LuLaCs₂S₄ (C2/m); HSE06@PBE; computed band gap: 3.18 eV
SnGeSi (Cm), biaxial ε_∥ = +2.4%, (100) plane; DFT (PBE); computed band gap: 0.00 eV
Al₄CdO₇ (C2/c); rSCAN; computed band gap: 3.78 eV
Mo₂W₂S₇Se (P3m1), under 1.5 GPa; HSE06@PBE; computed band gap: 1.21 eV
SnZnCu₂O₄ (P3̄m1), biaxial ε_∥ = -2.4%, (0001) plane; PBE+U; computed band gap: 0.00 eV
AlIn₆Sb₂As₅ (Cm); DFT (PBE); computed band gap: 0.00 eV
zirconium disulfide, 2D form; HSE06@PBE; computed band gap: 2.10 eV
ScGaN₂ (P4̄m2); GW (G0W0 from PBE); computed band gap: 2.95 eV
SiGe (Cm); DFT (PBE); computed band gap: 0.53 eV [lab value: Si0.5Ge0.5 (alloy, amorphous): optical gap = 1.43 eV (film, hydrogenated a-Si,Ge:H, about 50 at.% Ge, magnetron sputtered, Tauc plot)]
MoSeTe (P-3m1), +2.4% biaxial strain in the (0001) plane, other dimensions held; rev-vdW-DF2; computed band gap: 0.40 eV
Zr2Se3S (Cm), -0.5% biaxial strain in the (100) plane; HSE06@PBE; computed band gap: 0.84 eV
CoNiGe2 (Pmn21), -1% biaxial strain in the (001) plane; DFT-LDA; computed band gap: 0.00 eV
sodium disilicate (P4/mmm); AM05; computed band gap: 1.06 eV
Sc2In (P63/mmc); r2SCAN meta-GGA; computed band gap: 0.00 eV
WCoP (Pnma), uniaxial strain ∥ [010]: +2%; DFT (PBEsol); computed band gap: 0.00 eV
WNbS₂Se₂ (P6̄m2), under uniaxial strain of +3% in the [0001] direction, other dimensions fixed; PBE+D3(BJ); computed band gap: 0.00 eV